DFT results

r2SCAN gives La2YCuO5 (P31m) a magnetization M of 0.00 Bohr magnetons per atom.
r2SCAN predicts that Cu₃Zn₃In (P2₁/m) has a magnetization M of 0.00 Bohr magnetons per atom.